DFT results

1. low-density a-InGaZnO$_{4}$ model with ρ = 4.75 g·cm⁻³, O atom (bonded to 2 In and 1 Ga at 1.82 to 2.15 Å), quenched structure 4, no defects: LAK on r²SCAN geometries (remark: such values missed their lab check; a learned potential made the glass) oxygen-17 quadrupolar coupling C_Q 4.55 MHz